Simulation summary

## TaV3W4 (Pmmm)
r²SCAN results
nearest neighbours (V–W): 2.60 Å
nearest neighbours (Ta–W): 2.71 Å

## tetragonal Ti₈Ni₃Ru (P4/mmm, no. 123)
r²SCAN results
nearest neighbours (Ti–Ni): 2.61 Å
nearest neighbours (Ti–Ru): 2.63 Å

## trigonal LiBiSnTe₃ (P3m1, no. 156)
r2SCAN+rVV10 results
nearest neighbours (Li–Te): 3.03 Å
nearest neighbours (Sn–Te): 3.05 Å
nearest neighbours (Bi–Te): 3.13 Å

## tetragonal EuMnBi₂ (I4/mmm, no. 139)
r2SCAN+rVV10 results
nearest neighbours (Mn–Bi): 2.85 Å
nearest neighbours (Bi–Bi): 3.20 Å
nearest neighbours (Eu–Bi): 3.40 Å

## monoclinic NaTiVCl₆ (C2/c, no. 15)
r2SCAN+U results
nearest neighbours (Ti–Cl): 2.43 Å
nearest neighbours (V–Cl): 2.49 Å
nearest neighbours (Na–Cl): 2.80 Å

## monoclinic CeBr₄ (C2/m, no. 12)
r2SCAN+rVV10 results
nearest neighbours (Ce–Br): 2.66 Å

## orthorhombic Ca₂AuGeSi₂ (Fmmm, no. 69)
r²SCAN results
nearest neighbours (Si–Si): 2.31 Å
nearest neighbours (Ge–Si): 2.38 Å
nearest neighbours (Au–Si): 2.39 Å
nearest neighbours (Ca–Ge): 3.18 Å

## rhombohedral Sc₄PdPt₂Zn (R3̄m, no. 166)
r²SCAN results
nearest neighbours (Sc–Pd): 2.83 Å
nearest neighbours (Sc–Pt): 2.83 Å
nearest neighbours (Sc–Zn): 2.86 Å

## hexagonal TmPtIn (P6̄2m, no. 189)
r²SCAN results
nearest neighbours (Pt–In): 2.75 Å
nearest neighbours (Tm–Pt): 2.98 Å

## tetragonal VCr₃Ir₄ (I4/mmm, no. 139)
r²SCAN results
nearest neighbours (Cr–Ir): 2.63 Å
nearest neighbours (V–Ir): 2.63 Å

## K5AuO2At2 (Pbam)
r2SCAN+rVV10 results
nearest neighbours (Au–O): 2.03 Å
nearest neighbours (K–O): 2.65 Å
nearest neighbours (K–At): 3.56 Å

## vacancy-ordered double perovskite Rb₂TeBr₆
r2SCAN+rVV10 results
nearest neighbours (Te–Br): 2.71 Å
nearest neighbours (Rb–Br): 3.78 Å